Computed values

When Cu4MoSO10 (Cm) is calculated with vdW-DF-C09, the near-Fermi-level density of states (DOS, window half-width ≈ 0.4 eV) is 0.417 states/eV per atom.
We ran OFR2 on IrO4Ru (I41md) and found that its near-Fermi-level density of states (DOS, window half-width ≈ 0.4 eV) is 0.483 states/eV per atom.
When a Co dopant on a Ru site (CoRu) in Al5RuSc (P4/mmm) (1 in every 4 substituted) is calculated with DFT (PBEsol), the near-Fermi-level density of states (DOS, window half-width ≈ 0.4 eV) is 0.363 states/eV per atom.
When a neutral As-on-S antisite (AsS) in AsLa8S3Te4 (R-3m) (supercell of 32 atoms) is calculated with DFT (PBEsol), the near-Fermi-level density of states (DOS, window half-width ≈ 0.4 eV) is 0.474 states/eV per atom.
When a neutral Ga-site vacancy (VGa) in GaNiRu2Sc4 (R-3m) (supercell of 32 atoms) is calculated with WC, the near-Fermi-level density of states (DOS, window half-width ≈ 0.4 eV) is 0.558 states/eV per atom.
We ran DFT (r2SCAN) on In5S7 (C2/m) and found that its near-Fermi-level density of states (DOS, window half-width ≈ 0.4 eV) is 0.159 states/eV per atom.
We ran HISS on a Ti dopant on a Pd site (TiPd) (site 2 of 2) in D022 NbPd3 (1 in every 27 substituted) and found that its near-Fermi-level density of states (DOS, window half-width ≈ 0.4 eV) is 0.466 states/eV per atom.
We ran DFT (PBEsol) on Ca2Co2GeN (Immm) and found that its near-Fermi-level density of states (DOS, window half-width ≈ 0.4 eV) is 0.533 states/eV per atom.
When a neutral Al vacancy (next to 6 Al and 6 Hf) in Hf3VAl2C2 (P3m1) (32-atom cell) is calculated with vdW-DF-cx, the near-Fermi-level density of states (DOS, window half-width ≈ 0.4 eV) is 0.535 states/eV per atom, the near-EF spin polarization is 2.04 % and the largest atomic spin magnetic moment is 0.073 μB.
We ran optPBE-vdW on Ga5Mn6 (P63/mmc) and found that its near-Fermi-level density of states (DOS, window half-width ≈ 0.4 eV) is 0.879 states/eV per atom, its near-EF spin polarization is -19.00 % and its largest atomic spin magnetic moment is 2.810 μB.
We ran DFT (r2SCAN) on Sn substituting for Ge (next to 2 Ge, 2 Ni and 4 Pd) in Pd3NiGe4 (Pm) (1 in 16) and found that its near-Fermi-level density of states (DOS, window half-width ≈ 0.4 eV) is 0.287 states/eV per atom.
We ran hybrid DFT (HSE06) on a neutral Ti-on-Co antisite in TiCoSn (P63/mmc) (36-atom cell) and found that its near-Fermi-level density of states (DOS, window half-width ≈ 0.4 eV) is 0.546 states/eV per atom.